Simulation summary

Within HSE06, an Y-for-Zr substitution in ordered Hf0.5Zr0.5O2 [Pc] (spin state with total moment 2 μB for defect charge +1 and 1 μB for defect charge 0) (remark: the same atoms are lower as another defect) is found to have a generalized coordinate change ΔQ, charge states +1/0 of 2.82 amu^½ Å and a max. atomic displacement, +1/0 of 0.18 Å.
the reaction Mo((CH3)3CN)2Cl2* → Mo(CH3C(CH2)(CH3)N)((CH3)3CN)Cl2* + H* on Mo(110) precovered with 9.1 NH per nm² (1.75 nm² cell) was studied in r2SCAN+rVV10//rev-vdW-DF2 (remark: the same calculation in rev-vdW-DF2 missed its lab check on clean surfaces' barriers; the layer has a lower arrangement that the search missed; the layer rearranges into a higher form than its reference, and a lower one may exist), where its transition-state energy referenced to the vapor-phase reactant equals -3.08 eV and its ΔΔE_TS (covered − clean, each vs. gas phase) equals 2.31 eV.
Within ωB97M-V/SMD//B3LYP-D4, HF attack on a Zr(OH)3-OZr(OH)3 cluster representing ZrO2 with Zr–O bond rupture in aqueous medium (no further explicit waters, etchant at 1 mol/L, a path on which the metal first binds the new group) (remark: this method missed its lab check; includes the metal's uptake of water; the metal may hold too few waters; forms with a further bridge, which can be much lower, were left out) is found to have a ΔGRC relative to isolated reactants (T = 25 °C) of -14.1 kJ/mol, a ΔG at 25 °C from the separated reactants to the first transition state (Zr–F bond formation with hydrogen transfer) of -10.9 kJ/mol, a free energy of intermediate 1 (bond not yet cleaved, new ligand other than water bound to the metal) at 25 °C with respect to the separated reactants of -75.8 kJ/mol, a G(TS2) − G(separated reactants) for H transfer at 25 °C of -11.2 kJ/mol, a G(INT2) − G(separated reactants) at 25 °C (bond intact, new non-aqua ligand on the metal) of -57.8 kJ/mol and a Gibbs free energy of TS3 (Zr-O bond cleavage) relative to the separated reactants at 25 °C of -20.6 kJ/mol.
Within r2SCAN+rVV10, a Mo-for-Ga substitution in ordered Ga0.5Al0.5Sb [P-4m2] (chemically ordered alloy) is found to have a d_min(Mo–Sb), q = +1 of 2.68 Å and an off-centre displacement of the Mo atom at charge +1 of 0.07 Å.
An O atom (bonded to 2 In and 2 Zn at 2.00 to 2.27 Å) in a-InGaZnO (In:Ga:Zn = 3:1:1) (melt-quench model no. 5, without defects) was studied in LAK on r2SCAN geometries (remark: such values missed their lab check; a learned potential made the glass), where its ¹⁷O QCC (C_Q) equals 2.77 MHz.
Within r2SCAN, cleavage on the (100) plane of Si2N2O [Cmc21] (sinoite structure, axes c < b < a, a cut that shares one atomic plane's atoms between the two sides, with O outermost on both sides) (remark: this cut was chosen for its relaxed work, and a flat one may break fewer bonds) is found to have a largest magnetic moment on any atom after rigid separation by 2.6 Å of 0.32 Bohr magnetons, a largest magnetic moment on any atom after rigid separation by 3.6 Å of 0.37 Bohr magnetons and a largest local moment μ_max in the unrelaxed, widely separated halves of 0.38 Bohr magnetons.
Within r2SCAN+rVV10 on rescaled r2SCAN geometries, diffusion of interstitial Cl in tungsten disilicide [I4/mmm] (remark: not checked against measurements) is found to have a migration energy Em within the (001) plane excluding ZPE of 1.57 eV and an Em in the (001) plane (incl. r2SCAN ZPE) of 1.55 eV.
silicon nitride [P31c] (α-Si3N4-type, uniaxial tension along [10-10], other stresses relaxed) was studied in HSE06 on r2SCAN geometries (remark: the same calculation in r2SCAN missed its lab check), where its tensile σ_ideal (estimated at r2SCAN ε_peak) equals 56.5 GPa.